First-principles data

LiBO2 (space group P21/c) was studied in r2SCAN, where its ρ equals 2.24 g/cm3, its E_hull (compound itself excluded from the hull) equals 16 meV/atom and its cohesive energy of the solid equals 5.91 eV atom⁻¹. When LiBO2 (P21/c) is measured, the density is 2.18 g/cm³. Within LDA, O2Sn (space group C2/m) is found to have an optical permittivity ε_opt of 4.30, a lowest zone-centre optical mode frequency of 103 cm-1, a highest zone-centre phonon wavenumber with the longitudinal-optical (LO) correction of 754 cm-1 and a combined spectral width of the hyperbolic regions of 419 cm-1. As measured, O2Sn (rutile, P42/mnm) has an electronic permittivity of 4. Within r2SCAN, CuKS (space group Pnma) is found to have an εs of 5.9. Within r²SCAN, of the electrons alone, at long wavelengths, NaBP2O7 (space group P2/c) is found to have a birefringence of 0.041 and a refractive index (RI) of 1.462.